{"compound": "AuIn", "space_group": "P3m1", "method": "PET-OMAD-S (machine-learned potential)", "remark": "doubtful: it relaxed to a cell whose proportions differ from the given one's by over 8%", "volume [Å³/atom]": 21}
{"compound": "Bi3SbSeTe5", "space_group": "Cm", "system": "+2% biaxial strain in the (100) plane", "method": "GFN1-xTB (tight binding)", "energy relative to the unstrained cell [meV/atom]": 4.298, "mean in-plane stress, positive in tension [GPa]": 1.163}
{"compound": "rhombohedral AlGaO3", "space_group": "No. 161", "method": "LDA", "volume [Å³/atom]": 9}
{"compound": "rhombohedral SnGeSi6", "space_group": "No. 160", "method": "PBE", "volume [Å³/atom]": 22}
{"compound": "Sc2YInN4", "space_group": "Pmm2", "method": "PET-OMat-S+D3(BJ) (machine-learned potential)", "shear modulus (Hill average) [GPa]": 119.1, "Young's modulus (Hill average) [GPa]": 293.5, "Poisson's ratio (Hill average)": 0.232, "longitudinal speed of sound in a polycrystal [km/s]": 7.640, "transverse speed of sound in a polycrystal [km/s]": 4.513, "elastic Debye temperature [K]": 642.9}
{"compound": "monoclinic CoNi3O4", "space_group": "No. 10", "method": "PBE+U", "magnetic moment [μB/atom]": 0.1}
{"compound": "orthorhombic Pb2SSe", "space_group": "No. 25", "method": "PBE", "volume [Å³/atom]": 29}
{"compound": "monoclinic GeSiO4", "space_group": "No. 5", "method": "MACE-MPA-0 (machine-learned potential)", "formation energy [eV/atom]": -2.4}